Q: What does DFT (r2SCAN) give for LaNiGe in Pnma?
A: The formation energy is -0.70 eV per atom.